{"formula": "AlCu gate on amorphous ZrO2", "xc": "r²SCAN", "remark": "a learned potential made the glass", "Φ_m of the separated electrode [eV]": 4.220, "unrelaxed work of adhesion [J/m2]": 1.816}
{"formula": "film of ScPt3 on BeTe(110)", "xc": "r2SCAN with HSE06 band edges", "remark": "this method failed its lab check", "n-type Schottky barrier height [eV]": 1.86, "p-type Schottky barrier height [eV]": 0.55}
{"formula": "Pm-3m RuAl(110) on Pnma LaScO3(001)", "xc": "r2SCAN+rVV10", "remark": "this method failed a lab check: work of separation", "work of separation W_sep [J/m2]": 1.59}
{"formula": "film of Gd on InAlP2(001)", "xc": "r²SCAN", "interface energy E_int [J/m2]": -2.85}